Calculated properties

With r²SCAN+rVV10, we obtain for the reaction Mo(cht)(CO)3 → C10H7MoO3* + H* (by C-H scission, on the surface's metal atoms; Mo(cht)(CO)3 = tricarbonyl(cycloheptatriene)molybdenum) at a full inhibitor layer of aniline (bound by aniline → C6H6N* + ½ H2; 4.5 per nm²) on pristine (100) surface of TiN (simulation cell cross-section 1.78 nm²) (remark: not checked against measurements; from a constrained structure, not a true saddle; other bonds change too) a transition-state energy (relative to the separated reactants) of 3.99 eV, an activation barrier (from the adsorbed state) of 4.51 eV and a shift of the transition-state energy by the inhibitor (inhibited less uninhibited surface, each at its best site) of 4.70 eV.

With rev-vdW-DF2//r²SCAN+rVV10, we obtain for the reaction HfCp2Me2 → Hf(C5H5)2Me* + Me* (HfCp2Me2 = bis(cyclopentadienyl)dimethylhafnium) at a full inhibitor layer of acetic acid (bound by AcOH → C2H3O2* + ½ H2; 6.7 per nm²), less one molecule per cell, on clean (111) surface of copper (simulation cell cross-section 1.48 nm²) (remark: not checked against measurements; an unconfirmed saddle; the inhibitors move aside, over an unknown barrier) a transition-state energy (relative to the separated reactants) of 1.19 eV, an activation barrier (from the adsorbed state) of 1.66 eV and a shift of the transition-state energy by the inhibitor (inhibited less uninhibited surface, each at its best site) of 1.17 eV.

With r²SCAN+rVV10, we obtain for the reaction [C6H6N]* + MoO2Cl2 → Cl* + [C6H6N]MoO2Cl at a full inhibitor layer of aniline (bound by aniline → C6H6N* + ½ H2; 3.5 per nm²) on O-precovered W(110) (θ = 0.5 ML, threefold hollows, 2×1 structure) (simulation cell cross-section 1.70 nm²) (remark: not checked against measurements; an unconfirmed saddle) a transition-state energy (relative to the separated reactants) of 0.99 eV and an activation barrier (from the adsorbed state) of 1.41 eV.

With r²SCAN+rVV10, we obtain for the reaction MeSO3H → O3SMe* + H* (by O-H scission; MeSO3H = methanesulfonic acid) on bare Ru(0001) (1.01 nm² cell) (remark: this method missed its lab check on barriers) a transition-state energy (relative to the separated reactants) of -1.07 eV.

With r²SCAN+rVV10, we obtain for the reaction MoCl5 → MoCl4* + Cl* at a full inhibitor layer of acetylacetone (enol) (bound by Hacac + OH* → C5H7O2* + H2O; 3.3 per nm²), less one molecule per cell, on amorphous HfO2 with 6.7 OH per nm² (1.19 nm² cell) (remark: not checked against measurements; one patch of a glass that a learned potential made; the inhibitors move aside, over an unknown barrier; the top may be a constrained point on the way into the layer) a transition-state energy (relative to the separated reactants) of -0.47 eV and a shift of the transition-state energy by the inhibitor (inhibited less uninhibited surface, each at its best site) of 2.11 eV.

Calculations on the reaction O-H* + Ir(MeCp)(chd) → O-Ir(chd)* + MeCpH (Ir(MeCp)(chd) = (1,3-cyclohexadiene)(methylcyclopentadienyl)iridium) at a full inhibitor layer of (dimethylamino)trimethylsilane (bound by SiMe3(NMe2) + H* → SiC3H9* + C2H7N; 0.7 per nm²) on methylated a-SiO₂ (SiOCH model) with 2.8 Si-CH₃ and 1.4 OH per nm² (simulation cell cross-section 1.45 nm²) with HSE06-D3(BJ)//r²SCAN+rVV10 (remark: not checked against measurements; one patch of a glass that a learned potential made; the slab may have a lower form) yield a transition-state energy (relative to the separated reactants) of 1.26 eV, an activation barrier (from the adsorbed state) of 2.04 eV, a shift of the transition-state energy by the inhibitor (inhibited less uninhibited surface, each at its best site) of 0.44 eV, a reaction energy (from the separated reactants to the adsorbed products) of 0.58 eV and a reaction energy (from the separated reactants to the separated products) of 1.78 eV.

Calculations on the reaction Ru(EtCp)2 → Ru(EtCp)* + EtCp* (opening one of the surface's Si-N bonds; Ru(EtCp)2 = bis(ethylcyclopentadienyl)ruthenium) on amorphous Si₃N₄ functionalized with fluorine at 4.3 atoms/nm² and NH at 4.3 groups/nm² (simulation cell cross-section 1.16 nm²) with r²SCAN+rVV10 (remark: this method missed its lab check on barriers; its edge-sharing tetrahedra may be unusually reactive; one patch of a glass that a learned potential made; the slab has a lower form) yield a transition-state energy (relative to the separated reactants) of 2.10 eV.